At the PBEsol level, LaCoSi$_2$ [Cmcm] shows an enthalpy of formation of -0.80 eV/atom.